First-principles data

a-Sn-Zn-O (Sn:Zn = 1:1) containing an H_i defect (model 4 (155 atoms/cell)) was studied in HSE06 (relaxed in HSE06) + transition-state theory with r2SCAN prefactors (remark: a learned potential made the glass; the activation energy is too high, to judge by measurements on In-Ga-Zn oxides), where its log10 of the defect's diffusivity in cm²/s (at 200 °C, Fermi level at the conduction band minimum, with trapping at charge -1) equals -14.3. The band of the wag of CH2 bonded to C and N (mixed with the umbrella of CH3 bonded to C; 5 modes per cell) at the reacting site after the step Si-H* + Hf(NEt2)4 → Si-Hf(NEt2)3* + HNEt2 on Si(100)-(2×1), with one H on each dimer atom (1.2 nm² cell) was studied in r2SCAN+rVV10 (remark: the product may have lower forms), where its share of the named motion in the band equals 54 %. Within r2SCAN+rVV10, a ferroelectric Pca2_1 Hf0.5Zr0.5O2(001) film sandwiched between Ti-terminated TiN(111) electrodes under short-circuit conditions (8 cation planes thick, ordered alloy, rock-salt TiN strained to fit the film, abrupt single-domain model, polarization counted from cubic fluorite, with Nb in place of the metal of the electrode's first plane at its top interface) (remark: not checked against measurements) is found to have a difference between the polarities in the two interfaces' mean electron barrier (polarized up minus down) of 0.72 eV, an energy difference between the polarities (polarized up minus down) of -0.42 J/m² and a voltage on the top electrode that makes both polarities equally stable (to first order) of 0.38 V. Within HSE06, oxygen vacancy with incorporated fluorine near the interface between amorphous ZrO2 and the amorphous SiO2 beneath it (distance from interface 1 into the amorphous ZrO2: 0.3 Å) (remark: one site in one model; a lower structure may be missing; not checked against measurements) is found to have a passivation reaction energy (negative if exothermic) exchanging atoms with F2 molecules (Fermi level at mid-gap of amorphous ZrO2) of -4.53 eV and a passivation reaction energy (negative if exothermic) from HF, releasing 1/2 H2 (Fermi level at mid-gap of amorphous ZrO2) of -1.62 eV. H2O* → OH* + H* on Ru(10-15) with 2.2 trimethylenemethane units per nm² preadsorbed (1.35 nm² cell, tmm: trimethylenemethane) was studied in RPBE//rev-vdW-DF2 (remark: the layer has a lower arrangement that the search missed; counts from the reactant's rearranged layer; the search may have missed a lower arrangement of the layer), where its energy of the transition state less that on the clean surface, both relative to the gas equals 0.37 eV. An O atom (neighbours Ga at 1.84 Å (which has 4 O), Zn at 1.98 Å (4 O), Zn at 2.09 Å (4 O), Zn at 2.16 Å (4 O)) in amorphous InGaZnO_x (In/Ga/Zn molar ratio 1/4/1) (melt-quench model no. 8, without defects) was studied in r2SCAN ΔSCF (remark: not checked against measurements; a learned potential made the glass), where its core-level O 1s binding-energy shift (relative to its element's mean in the defect-free film) equals 0.03 eV. A F interstitial defect next to Ti incorporated on the Hf sublattice in monoclinic HfO2 (charge -2, spin 1/2, about C1 symmetry, nucleus: Hf with 7 O at 2.01 to 2.32 Å, 3.72 Å from the atom with the most spin) was studied in r2SCAN on HSE06 geometries, where its net spin on the atom (in its Voronoi cell) equals 0.006 electrons. A Si dangling bond (backed by two Si and one Ge, a centre of the Pb family) near the interface of SiO2 on pseudomorphic Si0.5Ge0.5(001) with the in-plane lattice constant of Si (0.9 Å into the Si0.5Ge0.5 from interface 1, total charge 0, reaction: Si• + HF → Si-F + H) was studied in RPBE (remark: one path at one site in one model; the released atom ends up bonded, not free; an end point may not be fully relaxed; the path dips below its end; not checked against measurements), where its reaction energy (final less initial state) equals -0.02 eV. Within HSE06 ΔSCF, an O atom (bonded to 1 Si at 1.59 Å and 1 Sb at 1.92 Å with an angle of 170°; bonded to the added Sb; 3.8 Å into the amorphous SiO2 from the interface) at a Si dangling bond (backed by three O) with Sb in place of the Si (charge 0; 3.0 Å into the amorphous SiO2 from the interface) in a stack of SiO2/Si(001) stack (remark: atoms' shifts narrowly missed their lab check; one small model of the interface) is found to have a core-level O 1s binding-energy shift (relative to the same atom without the defect) of -0.93 eV. Within PBE0-D3(BJ)/SMD//B3LYP-D4, the aqueous cleavage of the Si-H bond of Si(OH)-H on an edge of a ten-atom cage cut from silicon and capped with H, as on a (100) face (a cluster model of silicon) by OH⁻ with N(CH3)4⁺ (3 further explicit waters, etchant at 1 mol/L, its parts already together, associative path) (remark: this method missed its lab check) is found to have a Gibbs energy of the reactant complex relative to the separated reactants (25 °C) of -24.6 kJ/mol, a Gibbs energy of the first transition state relative to the separated reactants (Si-O forms, 25 °C) of 30.6 kJ/mol, a Gibbs energy of the intermediate relative to the separated reactants (adduct, 25 °C) of 1.5 kJ/mol, a Gibbs energy of the second transition state relative to the separated reactants (Si-H breaks and H transfer, 25 °C) of 32.0 kJ/mol and a Gibbs energy of the product complex relative to the separated reactants (25 °C) of -89.2 kJ/mol. Within ωB97X-D3(BJ), the W(OH)F5 + H2O → W(OH)2F4 + HF TS (protolysis, gas phase) (singlet pathway) is found to have a W-F distance (breaking bond) of 2.24 Å, a W-F Mayer bond order (breaking bond) of 0.42, a H-O distance (breaking bond) of 1.27 Å, a H-O Mayer bond order (breaking bond) of 0.36, a W-O distance (forming bond) of 2.04 Å and a W-O Mayer bond order (forming bond) of 0.81. A Zn atom (neighbours O at 1.93, 1.93 and 2.00 Å; nearest metal Ga at 2.83 Å; 2.03 Å from the defect) at an O vacancy (charge +1; the missing O was bonded to 1 Ga and 3 Zn; nearest metals Ga at 1.7 Å, Zn at 2.0 Å, Zn at 2.6 Å, Zn at 2.8 Å and Ga at 3.2 Å) in gallium zinc oxide (amorphous, 1 Ga per 5 Zn) was studied in HSE06 on r2SCAN geometries (remark: not checked against measurements; a learned potential made the glass; the isotropic part lacks core polarization; this form is never the stable one in HSE06), where its isotropic ⁶⁷Zn hyperfine coupling equals 108 MHz, its principal ⁶⁷Zn hyperfine value (smallest in size) equals 98.0 MHz, its principal ⁶⁷Zn hyperfine value (middle in size) equals 101 MHz and its principal ⁶⁷Zn hyperfine value (largest in size) equals 124 MHz. Within r2SCAN, a Ga monovacancy next to F incorporated on the O sublattice in β-Ga2O3 (space group C2/m) (Ga site with 4 O neighbours at a mean 1.84 Å and O site with 3 Ga neighbours at a mean 1.91 Å, magnetic moment 3 μ_B at q = +1 and 2 μ_B at q = 0, metastable configuration at q = 0) (remark: the spin is unsure; such values missed their lab check) is found to have an effective phonon energy (charge +1, along the +1/0 configuration coordinate) of 33 meV, a relaxation energy (charge 0, from the geometry of charge +1) of 0.97 eV, a Huang Rhys factor (charge 0, from the geometry of charge +1) of 21, an effective phonon energy (charge 0, along the +1/0 configuration coordinate) of 39 meV and an emission width at 0 K (electron capture at charge +1) of 0.47 eV. Within HSE06-D3(BJ) on r2SCAN+rVV10 geometries, C/1H-WS2 (one C atom, free-standing monolayer, one top-side V_S) (remark: barely checked against measurements) is found to have an energy relative to an adatom on the pristine sheet (at its deepest site) of -5.45 eV. Within r2SCAN, Ga_W in a-W50Si20N30 (site-averaged) (remark: a learned potential made the glass) is found to have a Bader charge of Ga of 0.81 e, a Bader volume of Ga of 11.6 Å³, a magnetic moment of Ga of 0 μB and a distance from Ga to its nearest atom of 1.98 Å. Within PBEsol on rescaled r2SCAN geometries, a Cl interstitial defect in IrSi (space group Pnma) (additional low-lying site, Cl located 0.74 Å from the nearest unrelaxed Si position and adjacent to 2 Si and 3 Ir, host Si relaxed away from the lattice sites) (remark: not checked against measurements; the small cell strains the interstitial, raising its energy) is found to have a relative energy (above r2SCAN's most stable site, which has Cl next to 1 Si and 3 Ir, host Si displaced off the lattice sites; without zero-point energy) of -0.11 eV. Within PBEsol, randomly placed Ru atoms on Rh sites in Rh (space group Fm-3m) (25.0 defects per 100 lattice sites) is found to have a density of 12.7 g/cm³ and a volume change from the perfect crystal with as many sites (uncertain by 0.5 points or more) of -0.5 %. the gas-phase dissociation Hf(allyl)(NMe2)3 → Hf(NMe2)3 + allyl was studied in ωB97M-V//ωB97X-D3(BJ) (remark: not checked against measurements), where its bond dissociation energy at 0 K equals 3.07 eV. Within r2SCAN, C trapped at a vacancy of B in TaB2 (space group P6/mmm) (carbon with 3 B in its first coordination shell) (remark: not checked against measurements; the real crystal is probably full of vacancies, unlike this ideal one) is found to have a binding energy of interstitial C to the vacancy (positive if they attract, without zero-point energy) of 2.21 eV and a binding energy of interstitial C to the vacancy (positive if they attract, with zero-point energy) of 2.26 eV. A recoiling O atom in InGaZnO4 (layered Ga/Zn-ordered structure (b < a < c), PKA bonded to 2 Ga and 2 Zn, 182-atom supercell at 0 K, recoil along [0.39 -1 -0.17], 62° from aiming at a bonded neighbour, passing 0.5 Å from the O atom 4.2 Å ahead, one trajectory after a 14.3 eV recoil) was studied in r2SCAN molecular dynamics (remark: may be off, as a trajectory didn't conserve energy well), where its kinetic energy of the struck atom (at 27.69 fs) equals 1.72 eV, its kinetic energy of the struck atom (at 42.12 fs) equals 0.49 eV, its kinetic energy of the struck atom (at 62.43 fs) equals 0.26 eV, its kinetic energy of the struck atom (at 95.45 fs) equals 0.03 eV, its kinetic energy of the struck atom (at 140.16 fs) equals 0.11 eV and its kinetic energy of the struck atom (at 207.65 fs) equals 0.06 eV. Within rev-vdW-DF2//r2SCAN+rVV10, the reaction 1/2 Br2(g) → Br(surface) on Mo(100) slab, initially bare, with Br surface coverage of 5.1 atoms per square nanometre (lateral cell area of 0.79 nm²) (remark: r2SCAN+rVV10 missed its lab check; r2SCAN+rVV10's magnetism here may be an artefact) is found to have a mean reaction energy (from zero up to this coverage) of -2.95 eV and a mean reaction energy (from 2.5 per nm² up to this coverage) of -2.85 eV. Within rev-vdW-DF2, the Si3H8 adsorbate on a tetragonal MoSi2(112) slab with Si termination and a pre-existing I adlayer of 5.6 atoms nm⁻² (simulation cell of 1.24 nm² in the surface plane) (remark: this method missed its lab check on clean surfaces; the surface itself rearranges; the search may have missed a lower arrangement of the layer) is found to have an adsorption energy (negative if bound) of -0.43 eV and a change in adsorption energy from the clean surface (positive if weaker) of 0.11 eV. Within r2SCAN, wurtzite-structure ZnO with 25% of its cation sites occupied by Ca (single-domain (0001) epitaxial film, -2% biaxial strain, alloy modeled by one Zn36Ca12O48 SQS) (remark: not checked against measurements) is found to have a piezoelectric constant e33 of 1.35 C/m², a piezoelectric constant e31 of -0.69 C/m², a piezoelectric constant e15 of -0.54 C/m² and a piezoelectric constant e31,f of a clamped film of -1.52 C/m². Within r2SCAN molecular dynamics, one impact of a neutral 35 eV Ar atom on restructured bare β-Si3N4(0001) surface (incident along the normal, aimed at a point 0.1 Å from the highest Si atom, on a line that passes 0.10 Å from Si 0.6 Å below the top and 1.66 Å from N at the top, slab at 0 K, at the moment of the greatest force on the projectile) (remark: one trajectory, not a mean) is found to have a force on the projectile of 67.0 eV/Å, a distance from the projectile to the nearest Si atom of 1.41 Å, a depth of the projectile (below the host's highest atom, negative above it) of -0.63 Å and a kinetic energy of the projectile of 8.12 eV.